Simulation summary

Q: What does DFT (PBEsol) give for monoclinic Cd2 Hg2 Mg3 Se8 Zn1 in Cm (remark: doubtful: it includes the strain energy of another functional's geometry)?
A: The energy of mixing ΔE_mix (reference states: CdHgZn2Se4 and CdHgMg2Se4, both in space group Pmm2) is 1.400 meV/atom.

Q: What does DFT (PBEsol) give for CdHgMgZnSe4 in Aem2 (remark: doubtful: it includes the strain energy of another functional's geometry)?
A: The energy of mixing ΔE_mix (reference states: CdHgZn2Se4 and CdHgMg2Se4, both in space group Pmm2) is 0.269 meV/atom.